Calculated properties

[r2SCAN meta-GGA] WMo9 (P4/mmm): absorptive part ε2 of the interband dielectric function averaged from 800 to 2500 nm = 20